Calculated properties

According to DFT (PBE), In3Al3PAs5 (space group #156) has a unit-cell parameter a of 4.172 Å and a lattice constant c of 20.61 Å.